First-principles data

monoclinic ordered Ge0.75Si0.25O2 in C2, No. 5, neutral missing germanium atom (site 2 of 2), 24-atom cell by PBE+D3 => total magnetic moment per cell 4 μB, highest spin moment of any atom 0.944 μB
hexagonal BiMn in P63/mmc, No. 194, antimony dopant on a bismuth site, 25% Sb by revPBE => total magnetic moment per cell 14.6 μB, highest spin moment of any atom 3.925 μB
β-InSe in P63/mmc, Bi substituting for Se, 1 in 16 by HSEsol (remark: doubtful) => total magnetic moment per cell 0.011 μB, highest spin moment of any atom 0.002 μB
rhombohedral HfSiC2 in R3m, No. 160, phosphorus dopant on a carbon site (next to 3 Hf and 1 Si), under +2.25% of biaxial strain in the (0001) plane (on the ordered crystal's own axes), 7.14% P by PBE => total magnetic moment per cell 0.912 μB, highest spin moment of any atom 0.065 μB
trigonal ordered In0.5Ga0.25Al0.25P in P3m1, No. 156, germanium dopant on an aluminum site, 1 in 4 by r2SCAN (remark: doubtful: the moment doesn't fit the electron count, so bands are partly filled on this k-mesh) => total magnetic moment per cell 0.667 μB, highest spin moment of any atom 0.093 μB
orthorhombic SnTiF8 in Cmmm, No. 65, bismuth dopant on a titanium site, 1 in 4 by PBE+D3(BJ) => total magnetic moment per cell 1 μB, highest spin moment of any atom 0.213 μB
hexagonal K3As in P63/mmc, No. 194, calcium dopant on a potassium site (11-fold site), 5.56% Ca by LDA (remark: doubtful) => total magnetic moment per cell 0.000 μB, highest spin moment of any atom 0.000 μB
InAlAs2 in R3m, neutral Al-on-As antisite (next to 1 Al and 3 In), 32-atom cell by PBEsol (remark: doubtful) => total magnetic moment per cell 0.133 μB, highest spin moment of any atom 0.011 μB
orthorhombic ordered Hf0.5Ti0.5O2 in P21212, No. 18, neutral missing hafnium atom, 24-atom cell by PBE+U => total magnetic moment per cell 4 μB, highest spin moment of any atom 0.632 μB
Cd4Zn2S3Se3 in P3m1, As substituting for S (next to 1 Cd and 3 Zn), 1 in 9 by r2SCAN (remark: doubtful: the moment doesn't fit the electron count, so bands are partly filled on this k-mesh) => total magnetic moment per cell 0.563 μB, highest spin moment of any atom 0.140 μB
trigonal Si3Ge2Sn in P3m1, No. 156, arsenic dopant on a germanium site (next to 4 Si), under +1% of biaxial strain in the (0001) plane (on the ordered crystal's own axes), 1 in 8 by MS2 (remark: doubtful) => total magnetic moment per cell 0.323 μB, highest spin moment of any atom 0.021 μB
tetragonal ordered AlAs0.5P0.5 in P-4m2, No. 115, neutral missing arsenic atom, 32-atom cell by PBEsol+D3(BJ) => total magnetic moment per cell 0.922 μB, highest spin moment of any atom 0.034 μB
rhombohedral ordered In0.5GaAl0.5O3 in R3, No. 146, lead dopant on an indium site, 1 in 4 by LDA (remark: doubtful) => total magnetic moment per cell 0.926 μB
orthorhombic SiSe2, aluminum dopant on a silicon site, under +1% of biaxial strain in the (100) plane, 8.33% Al by LDA (remark: doubtful: the moment doesn't fit the electron count, so bands are partly filled on this k-mesh) => total magnetic moment per cell 0.690 μB, highest spin moment of any atom 0.039 μB
tetragonal ordered SrSe0.5S0.5 in P4/nmm, No. 129, neutral missing strontium atom (next to 1 S and 5 Se), 32-atom cell by PBE+D3(BJ) (remark: doubtful: the moment doesn't fit the electron count, so bands are partly filled on this k-mesh) => total magnetic moment per cell 1.551 μB, highest spin moment of any atom 0.661 μB
rhombohedral ordered Sn0.1Ge0.1Si0.8 in R3m, No. 160, aluminum dopant on a tin site, 1 in 4 by PBE (remark: doubtful: the moment doesn't fit the electron count, so bands are partly filled on this k-mesh) => total magnetic moment per cell 0.555 μB, highest spin moment of any atom 0.037 μB